formula	space group	functional	result
rhombohedral Cu$_{2}$LaSi	R$\bar{3}$m, No. 166	DFT (r2SCAN)	imaginary part of the dielectric constant due to interband transitions at 3 eV 8.0; imaginary part of the dielectric constant due to interband transitions at 5 eV 7.2
monoclinic C$_{2}$NO$_{3}$Y$_{6}$	C2/m, No. 12	DFT (r2SCAN)	imaginary part of the dielectric constant due to interband transitions at 0.5 eV 1.1; imaginary part of the dielectric constant due to interband transitions at 0.75 eV 0.31; imaginary part of the dielectric constant due to interband transitions at 1 eV 0.13; imaginary part of the dielectric constant due to interband transitions at 1.25 eV 0.12; imaginary part of the dielectric constant due to interband transitions at 1.5 eV 1.0; imaginary part of the dielectric constant due to interband transitions at 2 eV 3.6
tetragonal In$_{2}$LaPt$_{2}$	I4/mmm, No. 139	DFT (r2SCAN)	imaginary part of the dielectric constant due to interband transitions at 3 eV 14; imaginary part of the dielectric constant due to interband transitions at 5 eV 7.2
In2Ga6Sn	P-3m1	DFT (r2SCAN)	imaginary part of the dielectric constant due to interband transitions at 3 eV 8.7; imaginary part of the dielectric constant due to interband transitions at 5 eV 1.8
BaLa3	P4/mmm	DFT (r2SCAN)	imaginary part of the dielectric constant due to interband transitions at 3 eV 6.9; imaginary part of the dielectric constant due to interband transitions at 5 eV 2.4
tetragonal Au$_{4}$NiZn$_{2}$	I4/mmm, No. 139	DFT (r2SCAN)	imaginary part of the dielectric constant due to interband transitions at 0.5 eV 76; imaginary part of the dielectric constant due to interband transitions at 0.75 eV 96; imaginary part of the dielectric constant due to interband transitions at 1 eV 84; imaginary part of the dielectric constant due to interband transitions at 1.25 eV 41; imaginary part of the dielectric constant due to interband transitions at 1.5 eV 34; imaginary part of the dielectric constant due to interband transitions at 2 eV 25
tetragonal Ge$_{4}$NiPd$_{3}$Sr$_{2}$	P$\bar{4}$m2, No. 115	DFT (r2SCAN)	imaginary part of the dielectric constant due to interband transitions at 0.5 eV 44; imaginary part of the dielectric constant due to interband transitions at 0.75 eV 58; imaginary part of the dielectric constant due to interband transitions at 1 eV 37; imaginary part of the dielectric constant due to interband transitions at 1.25 eV 24; imaginary part of the dielectric constant due to interband transitions at 1.5 eV 17; imaginary part of the dielectric constant due to interband transitions at 2 eV 10
orthorhombic Ge$_{3}$Ni$_{5}$Sr	Cmcm, No. 63	DFT (r2SCAN)	imaginary part of the dielectric constant due to interband transitions at 0.5 eV 71; imaginary part of the dielectric constant due to interband transitions at 0.75 eV 47; imaginary part of the dielectric constant due to interband transitions at 1 eV 42; imaginary part of the dielectric constant due to interband transitions at 1.25 eV 32; imaginary part of the dielectric constant due to interband transitions at 1.5 eV 25; imaginary part of the dielectric constant due to interband transitions at 2 eV 16